Calculated properties

BaPbZr2O6 (No. 25)
functional: HSE06@PBE
calculated Eg: 4.91 eV